compound, symmetry, case, theory, remark, result
bare monoclinic ZrO2(-111), -, "ordered monolayer of the sulfonic acid C6H6O3S (R-SO3H → RSO3* + H*, R = phenyl, H* on a surface anion), 2.25 molecules per nm², 1 per cell", BEEF-vdW on rev-vdW-DF2 geometries, not checked against measurements, "average reaction energy per adsorbate (uncoated surface and gas as reference, negative = favourable) -2.75 eV"
m-hafnium(IV) oxide, -, "substitutional scandium impurity at the hafnium site complexed with a substitutional tantalum impurity at the hafnium site, charge +1, spin 1/2, about C1 symmetry, nucleus: O with 3 Hf at 2.04 to 2.18 Å, 2.72 Å from the atom with the most spin", hybrid DFT (HSE06), -, ¹⁷O HFC principal value Aii (lowest in magnitude) -0.66 MHz; intermediate-magnitude principal value of the ¹⁷O hyperfine tensor -1.10 MHz; oxygen-17 hyperfine interaction tensor eigenvalue farthest from zero -28.4 MHz; A_iso^core(¹⁷O) 7.67 MHz
amorphous SiO2 slab carrying 4.1 F atoms per nm² of surface, -, "etch step (*O)2SiF2 + CHF3(g) → (*O)SiF3 + *OCHF2 (CHF3 breaking the Si-O back bond; once the site has reacted with 1 HF), at the Si that starts bonded to F at 1.56, F at 1.57, O at 1.60 and O at 1.60 Å, whose 1.60 Å bond breaks, 1.45 nm² cell", transition-state theory on rev-vdW-DF2//r2SCAN+rVV10, "r2SCAN+rVV10 missed its lab check on barriers; one patch of a glass that a learned potential made; one site of one small amorphous model; the surface is metastable, as it has a lower form", log base 10 of the number of barrier crossings per second per open site from the gas at 25 °C and 1 Torr -34.8; log base 10 of the number of barrier crossings per second per open site from the gas at 250 °C and 1 Torr -19.3; log base 10 of the number of barrier crossings per second per open site from the gas at 600 °C and 1 Torr -10.8; decadic logarithm of the barrier-crossing rate constant in s⁻¹ from the adsorbed state at 25 °C -28.1; decadic logarithm of the barrier-crossing rate constant in s⁻¹ from the adsorbed state at 250 °C -10.9; decadic logarithm of the barrier-crossing rate constant in s⁻¹ from the adsorbed state at 600 °C -1.6
free-standing (001) slab of polar orthorhombic (Pca21) HfO2 with 6 cation layers, -, "polar axis c, 1×2 cell, with 2 × (OH⁻ added on the positive face and H⁺ added on the negative face), doped with 1 Ta for Hf and 1 N for O per 52 Å² cell, dopants in the outermost cation layer at the polarization's negative face", r2SCAN+rVV10, not checked against measurements; sensitive to the arrangement of H; the k-mesh can miss a band edge, electron affinity (positive polarization face) 2.65 eV
orthorhombic hafnium disilicide, "Cmcm, #63", "C49 structure, axes c < a < b, in tension along [001], other stresses relaxed", DFT (r2SCAN), past the first instability in r2SCAN, "lowest normal-mode frequency of a small supercell at tensile strain ε = 12.5% (centre-of-mass translations omitted, negative for an unstable mode) -2.06 THz; lowest normal-mode frequency of a small supercell at tensile strain ε = 15% (centre-of-mass translations omitted, negative for an unstable mode) -3.55 THz; lowest normal-mode frequency of a small supercell at tensile strain ε = 22.5% (centre-of-mass translations omitted, negative for an unstable mode) -6.40 THz"
bixbyite In2O3, Ia-3, "Zn on In's site next to interstitial F, charge -1, spin 1/2, on the In site with 6 O at a mean 2.18 Å, about C1 symmetry, nucleus: In with 6 O at 2.15 to 2.24 Å, 4.51 Å from the atom with the most spin", DD-PBE0 on HSE06 geometries, -, NQCC of ¹¹⁵In -114 MHz; net spin within the atom's Voronoi cell 0.001 electrons
CaF2, Fm-3m, "vacancy of Ca, net spin 1 μB at charge +1 and 0 μB at charge 0", DD-r2SCAN, such values missed their lab check, "vertical transition energy for radiative electron capture, initial charge state +1 5.59 eV; vertical excitation energy from the defect level to the CBM, initial charge state 0 12.17 eV; Eem^vert (h⁺ capture, initial q = 0) 0.59 eV; vertical optical transition energy for hole ionization at q = +1 7.18 eV"
C, Fd-3m, "Ge on C's site next to a vacancy of C, charge +1, spin 1/2, about C2h symmetry, nucleus: C with 4 C at 1.53 to 1.56 Å, 1.53 Å from the atom with the most spin, mean of 2 alike", PBEsol on HSE06 geometries, -, isotropic ¹³C hyperfine coupling constant -5.35 MHz; dipolar ¹³C hyperfine coupling constant T (A∥ = a_iso + 2T) 0.82 MHz; net spin within the atom's Voronoi cell 0.003 electrons
amorphous oxide of In and Ga in the atomic ratio 1:5, -, "Ga atom (bonded to 4 O; to 5 O without the defect; 2.59 Å from the defect) at an O vacancy with one H 4.1 Å away (charge +1; as H on metal; the missing O was bonded to 3 Ga; the metals nearest to the vacant site are Ga at 2.2 Å, Ga at 2.6 Å, Ga at 2.9 Å, Ga at 3.1 Å and Ga at 3.1 Å)", DFT (r2SCAN), "not checked against measurements; a learned potential made the glass; without the cell's charged background, about 0.2 eV higher per unit of positive charge; with the core hole its sign may differ", initial-state gallium 1s core-electron binding energy minus its mean value in the film without defects 0.07 eV; initial-state ΔBE(Ga 1s) vs. the same atom without the defect -0.03 eV
hafnon (hafnium(IV) silicate), -, "substitutional aluminum impurity at the silicon site complexed with a substitutional yttrium impurity at the hafnium site, charge -1, spin 1/2, about Cs symmetry, nucleus: Al with 4 O at 1.70 to 1.79 Å, part of the defect, 1.79 Å from the atom with the most spin", PBEsol on HSE06 geometries, "the sign means little, as η is near 1", quadrupole coupling constant CQ(²⁷Al) -12.3 MHz
clean β-Si3N4(0001) slab, -, "C atom (bonded to H and 2 C; C-C 1.38 to 1.42 Å) of intact adsorbed HfCp(NMe2)3, coverage 0.67 per nm²", HSE06 ΔSCF on r2SCAN+rVV10 geometries, "its lab check passed, but had no case like this; the surface is metastable, as it has a lower form; partly dissociated, with a bond stretched by over 18%; at best metastable, as a reacted form is lower; less sure, as electrons probably drifted into a level that the hole pulls down", binding energy Eb of the carbon 1s level with respect to the vacuum level of the surface without adsorbates (calibrated to one measured line) 290.56 eV
"free-standing Hf0.5Zr0.5O2 slab (parent phase: tetragonal P42/nmc, orientation: (110), cation layers: 6)", -, "indexed on a 3.6 × 3.6 × 5.2 Å cell, Hf and Zr in alternate planes, with 1 × (O replaced by 2 F) on each face per 26 Å² cell", one-shot HSE06 on r2SCAN+rVV10 orbitals and geometries, not checked against measurements; the bare film is only metastable; it may have no barrier to the lower form; only metastable, "ΔE_rxn per O exchanged for 2 F (clean-slab reference, HF consumed, H2O formed, negative if favored) -2.537 eV; ionisation energy minus that of the adsorbate-free film (taken from the bulk valence band edge, mean of both sides) 0.42 eV"
antiparallel bilayer of Sb2Te3 sliding from AbCaB CbAcB to AbCaB AcBaC stacking, -, "sites lettered from the bottom, anions in capitals", DFT (LDA), the same calculation in r2SCAN+rVV10 missed its lab check, width of a shear domain wall in the Frenkel–Kontorova model 2.80 nm
amorphous oxide of Ga and Zn in the atomic ratio 5:1, -, "O atom (bonded to 3 Ga; 2.53 Å from the defect) at an O vacancy with one H 2.9 Å away (charge -1; as H on metal; the missing O was bonded to 3 Ga; the metals nearest to the vacant site are Ga at 1.5 Å, Ga at 1.6 Å, Ga at 2.1 Å, Ga at 3.1 Å and Ga at 3.5 Å)", LAK on r2SCAN geometries, such values missed their lab check; a learned potential made the glass; metals trap two of the electrons, C_Q(¹⁷O) 4.85 MHz
a-InGaZnO (In:Ga:Zn = 2:1:1), -, "O atom (bonded to 1 In, 1 Ga and 1 Zn; 1.80 Å from the defect) at interstitial H (charge +1; as a hydroxyl; nearest metals Zn at 2.5 Å, In at 2.5 Å, Ga at 2.7 Å, In at 2.7 Å and In at 2.9 Å)", DFT (r2SCAN), "not checked against measurements; a learned potential made the glass; includes a lasting rearrangement of the glass; without the cell's charged background, about 0.2 eV higher per unit of positive charge; with the core hole its sign may differ", initial-state oxygen 1s core-electron binding energy minus its mean value in the film without defects -0.01 eV; initial-state ΔBE(O 1s) vs. the same atom without the defect 0.33 eV
a-InGaZnO (In:Ga:Zn = 2:3:1), -, "O atom (bonded to 2 In and 1 Ga; 1.74 Å from the defect) at interstitial H (charge -1; as a hydroxyl; nearest metals In at 2.6 Å, Ga at 2.6 Å, In at 2.7 Å, Ga at 2.8 Å and In at 2.8 Å)", HSE06 on r2SCAN geometries, "such values missed their lab check; a learned potential made the glass; metals trap two of the electrons, and in HSE06 such forms are almost never as stable as charge +1; includes a lasting rearrangement of the glass", C_Q(¹⁷O) 3.88 MHz